Calculated properties

When monoclinic Ag₂Mo₂O₇ (#14) is calculated with DFT-r2SCAN, the modulus of rigidity (G) is 18.2 GPa, the elastic modulus (E) is 50.0 GPa, the Poisson's ratio ν is 0.37, the mass density is 5.82 g cm⁻³, the bulk modulus of elasticity is 64.6 GPa and the elastic anisotropy (universal index) is 0.56.

We ran r²SCAN+rVV10 on C₂₀H₁₄ClN (#2) and found that its modulus of rigidity (G) is 3.8 GPa, its elastic modulus (E) is 10.2 GPa, its Poisson's ratio ν is 0.33, its mass density is 1.40 g cm⁻³, its bulk modulus of elasticity is 9.7 GPa and its elastic anisotropy (universal index) is 5.9.

We ran r²SCAN+U on Ag3 F8 Mn1 (#148) and found that its modulus of rigidity (G) is 13.0 GPa, its elastic modulus (E) is 36.6 GPa, its Poisson's ratio ν is 0.41, its mass density is 5.45 g cm⁻³, its bulk modulus of elasticity is 63.7 GPa and its elastic anisotropy (universal index) is 3.0.

When Fe1 Ge1 Mo1 O6 (#102) is calculated with r²SCAN+U, the modulus of rigidity (G) is 120 GPa, the elastic modulus (E) is 309 GPa, the Poisson's ratio ν is 0.29, the mass density is 5.74 g cm⁻³, the bulk modulus of elasticity is 239 GPa and the elastic anisotropy (universal index) is 0.92.

We ran r²SCAN+rVV10 on Na6PbI8 (Fm-3m) and found that its modulus of rigidity (G) is 9.7 GPa, its elastic modulus (E) is 24.3 GPa, its Poisson's ratio ν is 0.26, its mass density is 4.31 g cm⁻³, its bulk modulus of elasticity is 16.5 GPa and its elastic anisotropy (universal index) is 0.44.

We ran DFT-r2SCAN on Ni1 Pt6 Zn5 (#71) and found that its modulus of rigidity (G) is 71.6 GPa, its elastic modulus (E) is 192 GPa, its Poisson's ratio ν is 0.34, its mass density is 15.4 g cm⁻³, its bulk modulus of elasticity is 198 GPa and its elastic anisotropy (universal index) is 0.92.

We ran DFT-r2SCAN on Ir1 Ru1 Sc1 Y1 (#216) and found that its modulus of rigidity (G) is 66.1 GPa, its elastic modulus (E) is 172 GPa, its Poisson's ratio ν is 0.30, its mass density is 9.85 g cm⁻³, its bulk modulus of elasticity is 147 GPa and its elastic anisotropy (universal index) is 0.10.

We ran DFT-r2SCAN on Ir6 Sc5 Zn1 (#71) and found that its modulus of rigidity (G) is 82.7 GPa, its elastic modulus (E) is 216 GPa, its Poisson's ratio ν is 0.30, its mass density is 12.5 g cm⁻³, its bulk modulus of elasticity is 184 GPa and its elastic anisotropy (universal index) is 0.09.

We ran r²SCAN+rVV10 on Ba2CuAuP2 (P-6m2) and found that its modulus of rigidity (G) is 37.4 GPa, its elastic modulus (E) is 94.5 GPa, its Poisson's ratio ν is 0.27, its mass density is 6.80 g cm⁻³, its bulk modulus of elasticity is 66.9 GPa and its elastic anisotropy (universal index) is 0.07.

We ran DFT-r2SCAN on Mn3Co4Ga (I4/mmm) and found that its modulus of rigidity (G) is 116 GPa, its elastic modulus (E) is 290 GPa, its Poisson's ratio ν is 0.26, its mass density is 8.54 g cm⁻³, its bulk modulus of elasticity is 198 GPa and its elastic anisotropy (universal index) is 0.71.

When C₁₀H₁₂CdN₁₀O₁₂ (#2) is calculated with r²SCAN+rVV10, the modulus of rigidity (G) is 8.6 GPa, the elastic modulus (E) is 23.1 GPa, the Poisson's ratio ν is 0.35, the mass density is 2.27 g cm⁻³, the bulk modulus of elasticity is 18.3 GPa and the elastic anisotropy (universal index) is 16.

We ran DFT-r2SCAN on Al1 Fe6 Si5 (#71) and found that its modulus of rigidity (G) is 167 GPa, its elastic modulus (E) is 414 GPa, its Poisson's ratio ν is 0.24, its mass density is 6.77 g cm⁻³, its bulk modulus of elasticity is 268 GPa and its elastic anisotropy (universal index) is 0.01.